AlN(10-10), with one F on each top Al and one H on each top N, after replacing 2.2 N per nm² by 3 F each, surface unit cell of 0.93 nm² by HSE06//r²SCAN+rVV10 (remark: a rebuilt layer, which a real surface needn't reach) => vacuum-level shift ΔE_vac from the unmodified surface, with the slab-interior potential as reference -0.08 eV
fluorinated bixbyite In2O3(111) with 3.4 bridging F/nm², after substituting 2 F for each of 2.3 O/nm², surface unit cell of 1.78 nm² by r²SCAN+rVV10 (remark: a rebuilt layer, which a real surface needn't reach) => vacuum-level shift ΔE_vac from the unmodified surface, with the slab-interior potential as reference 0.31 eV
hydroxylated anatase TiO2(001), with 4.7 terminal OH per nm², after adsorbing 0.8 HCl per nm², 1.28 nm² cell by HSE06//r²SCAN+rVV10 (remark: a rebuilt layer, which a real surface needn't reach) => vacuum-level shift ΔE_vac from the unmodified surface, with the slab-interior potential as reference -0.28 eV
initially unpassivated, dimerized germanium (100) in the buckled p(2×2) structure, after taking up 4.7 HCl per nm² by adsorption, surface unit cell of 1.28 nm² by rev-vdW-DF2//r²SCAN+rVV10 (remark: a rebuilt layer, which a real surface needn't reach; r2SCAN+rVV10 missed its lab check on level shifts) => vacuum-level shift ΔE_vac from the unmodified surface, with the slab-interior potential as reference 1.06 eV
4H-SiC(0001), with one H on each top Si atom, after adsorbing 3.1 HCl per nm², 0.98 nm² cell by rev-vdW-DF2//r²SCAN+rVV10 (remark: a rebuilt layer, which a real surface needn't reach; on the hexagonally stacked one of this polytype's two terraces; r2SCAN+rVV10 missed its lab check on level shifts) => vacuum-level shift ΔE_vac from the unmodified surface, with the slab-interior potential as reference 0.37 eV
hydroxylated wurtzite ZnO(0001) with 5.6 bridging OH per nm², after replacing 1.8 OH per nm² by Cl, surface unit cell of 1.08 nm² by RPBE//r²SCAN+rVV10 (remark: a rebuilt layer, which a real surface needn't reach; the polar slab has an unscreened field) => vacuum-level shift ΔE_vac from the unmodified surface, with the slab-interior potential as reference 1.32 eV
partially F-substituted Si(100)-(2×1):Cl (one Cl per dimer atom, 1.7 Cl nm⁻² exchanged for F), surface unit cell of 1.18 nm² by rev-vdW-DF2//r²SCAN+rVV10 (remark: r2SCAN+rVV10 missed its lab check on level shifts) => vacuum-level shift ΔE_vac from the unmodified surface, with the slab-interior potential as reference 0.11 eV
hydroxylated (-111) surface of monoclinic HfO2 (2.3 μ1-OH and 2.3 bridging OH per nm²) with 3.1 HF per nm² adsorbed, surface unit cell of 1.31 nm² by HSE06//r²SCAN+rVV10 => vacuum-level shift ΔE_vac from the unmodified surface, with the slab-interior potential as reference 0.06 eV
initially bare Si0.5Ge0.5(100), with buckled dimers (p(2×2)), after adsorbing 4.9 F per nm², surface unit cell of 1.23 nm² by RPBE//r²SCAN+rVV10 (remark: a rebuilt layer, which a real surface needn't reach; one random arrangement of the alloy; r2SCAN+rVV10 missed its lab check on level shifts) => vacuum-level shift ΔE_vac from the unmodified surface, with the slab-interior potential as reference 0.74 eV
MgO(100) slab with 0.7 HF per nm² adsorbed on its originally bare surface, surface unit cell of 1.41 nm² by RPBE//r²SCAN+rVV10 => vacuum-level shift ΔE_vac from the unmodified surface, with the slab-interior potential as reference 0.52 eV
initially bare amorphous Al2O3 slab with 5.4 O/nm² removed and 2 Cl added in place of each, surface unit cell of 1.11 nm² by r²SCAN+rVV10 (remark: a rebuilt layer, which a real surface needn't reach; one patch of a glass that a learned potential made) => vacuum-level shift ΔE_vac from the unmodified surface, with the slab-interior potential as reference 1.25 eV
initially bare amorphous InGaZnO4 slab with 0.9 O/nm² removed and 2 Cl added in place of each, surface unit cell of 1.16 nm² by HSE06//r²SCAN+rVV10 (remark: one patch of a glass that a learned potential made) => vacuum-level shift ΔE_vac from the unmodified surface, with the slab-interior potential as reference 0.23 eV
silanol-terminated alpha-cristobalite SiO2 (101) surface (4.9 single OH/nm²) after a HCl uptake of 1.2 molecules/nm², surface unit cell of 1.63 nm² by r²SCAN+rVV10 => vacuum-level shift ΔE_vac from the unmodified surface, with the slab-interior potential as reference 0.28 eV
β-Si3N4(0001) precovered with 6.0 F nm⁻² and 6.0 NH nm⁻², with a further 2.7 HF nm⁻² adsorbed, surface unit cell of 1.50 nm² by r²SCAN+rVV10 (remark: a rebuilt layer, which a real surface needn't reach) => vacuum-level shift ΔE_vac from the unmodified surface, with the slab-interior potential as reference -0.03 eV
Cl-covered InP(110) at a coverage of 1.4 Cl atoms/nm², starting from the clean surface, surface unit cell of 1.47 nm² by rev-vdW-DF2//r²SCAN+rVV10 (remark: r2SCAN+rVV10 missed its lab check on level shifts) => vacuum-level shift ΔE_vac from the unmodified surface, with the slab-interior potential as reference 0.41 eV
initially bare bixbyite Y2O3(111), after adsorbing 6.2 HCl per nm², 1.94 nm² cell by HSE06//r²SCAN+rVV10 (remark: a rebuilt layer, which a real surface needn't reach) => vacuum-level shift ΔE_vac from the unmodified surface, with the slab-interior potential as reference 1.02 eV
a rearranged form of fluorinated monoclinic ZrO2(-111), with F, after adsorbing 6.0 HF per nm², 1.33 nm² cell by rev-vdW-DF2//r²SCAN+rVV10 (remark: a rebuilt layer, which a real surface needn't reach) => vacuum-level shift ΔE_vac from the unmodified surface, with the slab-interior potential as reference -0.32 eV
reconstructed clean β-Ga2O3(010) surface after replacement of 2.9 O atoms per nm² with 2 Br each, surface unit cell of 1.37 nm² by r²SCAN+rVV10 (remark: a rebuilt layer, which a real surface needn't reach) => vacuum-level shift ΔE_vac from the unmodified surface, with the slab-interior potential as reference -0.26 eV
rearranged hydroxylated hexagonal La2O3(0001) surface with OH groups, after substitution of Br for 5.0 OH per nm², surface unit cell of 1.20 nm² by RPBE//r²SCAN+rVV10 (remark: a rebuilt layer, which a real surface needn't reach) => vacuum-level shift ΔE_vac from the unmodified surface, with the slab-interior potential as reference 2.59 eV
F-adsorbed monolayer MoS2 at a coverage of 1.4 F nm⁻², surface unit cell of 1.40 nm² by rev-vdW-DF2//r²SCAN+rVV10 => vacuum-level shift ΔE_vac from the unmodified surface, with the slab-interior potential as reference 0.22 eV